| Compound | Method | Remark | Result |
|---|---|---|---|
| single nickel adatom on bare TiN(111) ending in Ti | rev-vdW-DF2 | the program warned about an electronic state | d_min(adatom–Ti) at the saddle point of the lowest-energy hopping path 2.33 Å; zTS − z_top(clean) for the lowest-barrier hop 1.77 Å; net atomic charge from Bader analysis at the saddle of the easiest hop -0.81 e; size of the adatom's Hirshfeld spin moment at the activated state of the easiest hop 0.28 μB |
| adsorbed Ir monomer on Ti(0001) stretched biaxially by 3% | PBEsol | - | d_min(adatom–Ti) at the saddle point of the lowest-energy hopping path 2.33 Å; zTS − z_top(clean) for the lowest-barrier hop 1.62 Å; size of the adatom's Hirshfeld spin moment at the activated state of the easiest hop 0.01 μB |
| single Ru adatom on the Cu(100) surface whose outermost layer is one-quarter Ti | PBEsol | the adatom is metastable, as it's lower once it enters or rearranges the surface; the added element's arrangement is assumed | nearest Ti neighbor distance at the minimum-energy binding site 1.99 Å; vertical adatom height in the most favourable adsorption site, referenced to the clean surface's outermost atom 1.33 Å; Bader charge at the most stable site -0.40 e; abs(μ_spin) on the adatom (Hirshfeld, lowest site) 0.02 μB |